First-principles data

1. α-Al₂O₃(0001) (hydroxylated, bridging OH: 15.3 nm⁻²), band of the O-H stretch of hydrogen-bonded OH bonded to two Al and Ru (the higher in wavenumber of 2 such; one mode per cell) at the reacting site after the step O-H* + RuCp2 → O-Ru(C5H5)* + CpH, 1.4 nm² cell: PBEsol (remark: not checked against measurements; the product may have lower forms; rough, from few k-points) infrared band strength per cell, summed over the two in-plane axes 690 km/mol
2. a-In–Ga–Zn–O with cation ratio In:Ga:Zn = 1:4:1, Zn atom (neighbours O at 1.91, 1.97, 2.02 and 2.13 Å; nearest metal In at 3.09 Å; 1.99 Å from the defect) at an O vacancy (charge +2; the missing O was bonded to 2 Ga and 1 Zn; nearest metals Zn at 2.0 Å, Ga at 2.4 Å, Ga at 3.0 Å, Zn at 3.5 Å and In at 3.6 Å): HSE06 on r2SCAN geometries (remark: such values missed their lab check; a learned potential made the glass) QCC C_Q for Zn-67 50.3 MHz, η (EFG) 0.32
3. second transition state (TS2) on the pathway in which HF₂⁻ attacks Hf(OH)₃-OHf(OH)₃ (a cluster representing HfO₂) in water and breaks its Hf–O bond, 4 further explicit waters, etchant at 1 mol/L, a path on which the metal first binds the new group; at this point: Hf-F forms: ωB97M-V/SMD//B3LYP-D4 WBI of the Hf–O bond to the leaving group 0.44, intrinsic atomic orbital (IAO) charge on the Hf center 1.74 e, q_IAO(leaving O) -0.83 e, Hf-F Wiberg bond order (forming bond) 0.09
4. non-crystalline Ga₂O₃, reaction Ga-O + H2S → Ga-SH + H-O of one molecule with one Ga-O bond, at one 1.85 Å bond picked as typical, with the attacked Ga bonded to 5 O, and the leaving O to 2 Ga at an angle of 126° to the bond: rev-vdW-DF2 on r2SCAN+rVV10 geometries (remark: not checked against measurements; a learned potential made the glass; other bonds change too; the search is unsure in glasses with a metal) reactant complex energy with respect to the isolated molecule and the empty glass 1.68 eV
5. H₂O + Si(OH)₃(CH₂SiF₃) → Si(OH)₃(CH₃) + SiF₃(OH) (in water), undissociated molecules at 1 mol/L in pure water, no explicit solvent: ωB97M-V/SMD//B3LYP-D4 (remark: checked against only a few measurements) change in Gibbs energy on reaction at 25 °C -83.7 kJ mol⁻¹, ΔE_elec of reaction -65.0 kJ mol⁻¹
6. adsorbed CH₃CNCH₂ splitting into adsorbed CH₃C and CH₂N on θ-CuAl₂(101) (Al/Cu-terminated): harmonic transition-state theory on RPBE//rev-vdW-DF2 log10 of the forward rate constant in s⁻¹ at 200 °C -3.2, log10 of the forward rate constant in s⁻¹ at 300 °C -0.4, log10 of the forward rate constant in s⁻¹ at 400 °C 1.7
7. InGaZnO₄ (amorphous, surface OH: 6.9 nm⁻²), band of the bend of OH bonded to two Zn (the 3rd highest in wavenumber of 3 such; one mode per cell) at the reacting site before the step O-MoO2Cl* + H2O → O-MoO2(OH)* + HCl (earlier: MoO2Cl2 binds at O-H and loses Cl as HCl), 1.2 nm² cell: PBEsol (remark: such values missed their lab check in r2SCAN+rVV10; one small patch, and a learned potential made the glass) harmonic vibrational wavenumber ν̃ 898 cm⁻¹
8. c-indium oxide, zinc at the indium position adjacent to zirconium at the indium position, in its lowest form at each charge: DD-r2SCAN (remark: its two charges lie on unlike sites or axes; not checked against measurements) (0/1+) CTL above the VBM 1.02 eV, pressure coefficient of the (+1/0) transition level relative to the valence band maximum -10 meV/GPa, pressure coefficient of the (+1/0) transition level relative to the conduction band, as depth below the CBM 46 meV/GPa
9. amorphous indium zinc oxide with an atomic In:Zn ratio of 5:1, O atom (bonded to 3 In; to 4 In without the defect; 2.29 Å from the defect) at an O vacancy (charge +2; the missing O was bonded to 4 In; nearest metals In at 2.4 Å, In at 2.4 Å, In at 2.6 Å, In at 2.7 Å and In at 3.6 Å): HSE06 on r2SCAN geometries (remark: such values missed their lab check; a learned potential made the glass) ¹⁷O quadrupolar coupling constant C_Q 6.19 MHz
10. Al(111) (clean surface), ordered monolayer of the carboxylic acid C8H8O2 (R-COOH → RCOO* + ½ H2, R = benzyl): BEEF-vdW on rev-vdW-DF2 geometries (remark: not checked against measurements; a thicker slab binds a little more weakly; a small difference, which magnifies errors) reaction energy ΔEr per molecule inserted into the monolayer (from 3.63 to 4.15 molecules/nm², negative if downhill) 0.1 eV, reaction energy ΔEr per molecule inserted into the monolayer (from 4.15 to 4.84 molecules/nm², negative if downhill) -1.3 eV
11. reaction Al(dmap)(CH3)2* → Al(CH3)2* + dmap* on Ni(111), dmap: 1-dimethylamino-2-propoxide: rev-vdW-DF2 (remark: this method puts whole depositions too far uphill; a pose with a barely broken bond is lower) reaction energy with each species adsorbed separately -0.10 eV
12. MgZnSe2 (space group P-4m2), Ba on Zn's site, an ordered alloy, with the pure elements as reservoirs: r2SCAN+rVV10 with HSE06 band edges (remark: not converged with the cell's size; not checked against measurements) formation energy for EF in the middle of the band gap -1.44 eV, energetically most favorable charge state, Fermi level halfway between VBM and CBM 0.00 e
13. A-lanthanum oxide, yttrium at the lanthanum position adjacent to an oxygen vacancy defect, charge -1, spin 1/2, on the O site with 6 La at a mean 2.73 Å, about C1 symmetry, nucleus: La with 7 O at 2.37 to 2.91 Å, 3.73 Å from the atom with the most spin: r2SCAN on HSE06 geometries (remark: this charge is never the stable one; the defect's images may have set the spin's place) net unpaired spin inside the atomic Voronoi polyhedron 0.077 electrons
14. bare diamond(100), with symmetric dimers (2×1), O atom (in C5H7O2; bonded to 2 C) of reacted acetylacetone (enol) (split into C5H7O2 (on C) and H (on C)), coverage 0.99 per nm²: PBEsol ΔSCF on r2SCAN+rVV10 geometries (remark: not checked against measurements; other products may be lower) O 1s binding energy shift relative to O bonded to C in gas-phase acetylacetone 0.20 eV
15. reaction of Ta(CH₃O)₃(OH)₂ with H₂O to form Ta(CH₃O)₂(OH)₃ and CH₃OH in the gas phase: transition-state theory with Eckart tunneling on PW6B95-D3(BJ)//ωB97X-D3(BJ) (remark: the same calculation in ωB97M-V missed its lab check on rates; overstated, as the saddle lies below the reactants) log10 of the high-pressure-limit rate constant (cm³ molecule⁻¹ s⁻¹) at 100 °C -14.1, log10 of the high-pressure-limit rate constant (cm³ molecule⁻¹ s⁻¹) at 200 °C -14.1, log10 of the high-pressure-limit rate constant (cm³ molecule⁻¹ s⁻¹) at 300 °C -14.1, log10 of the high-pressure-limit rate constant (cm³ molecule⁻¹ s⁻¹) at 400 °C -14.0
16. Al-Hf compound Al₃Hf (space group I4/mmm), isolated [001] wire in vacuum, 0.44 nm in diameter,, D022 structure, 8 atoms per repeat, as Al6Hf2, 300 K, current along the wire: RPBE on rescaled r2SCAN geometries (remark: not checked against measurements; partly reconstructed from the ideal cut) G_ball (ΔEF = -0.2 eV) 2.07 G₀, G_ball (ΔEF = -0.1 eV) 1.41 G₀, G_ball (ΔEF = +0.1 eV) 1.01 G₀, G_ball (ΔEF = +0.2 eV) 1.21 G₀